First-principles data

| crystal | space group | system | functional | remark | formation enthalpy [eV] |
|---|---|---|---|---|---|
| GaZn₃O₄ | I4̄2m, tetragonal | neutral gallium-on-zinc antisite defect (Ga_Zn) (site 1 of 2), pure-element reservoirs, 32-atom supercell | SOGGA | doubtful: it includes the strain energy of another functional's geometry | 0.83 |